- CaGeO3 wollastonite (space group P-1): r2SCANh, of the electrons alone, at long wavelengths birefringence 0.025, refractive index 1.689